At the HSE06 on r²SCAN geometries level, a Ga atom (with a share of the trapped electrons; neighbours O at 1.90, 1.91 and 1.95 Å; nearest metal In at 2.73 Å; 2.55 Å from the defect) at an O vacancy holding one H (charge -1; as H on metal; the missing O was bonded to 3 Ga; nearest metals Ga at 1.9 Å, Ga at 2.4 Å, Ga at 2.5 Å, Ga at 2.7 Å and Zn at 3.4 Å) in amorphous InGaZnO$_{4}$ cooled from the melt at 3 K/ps (remark: such values missed their lab check; a learned potential made the glass; it may ionize in a larger cell; metals trap two of the electrons, and in HSE06 such forms are almost never as stable as charge +1; the sign means little, as η is near 1) shows a C_Q (e²qQ/h) of ⁷¹Ga of 15.7 MHz and a η (EFG) of 0.93.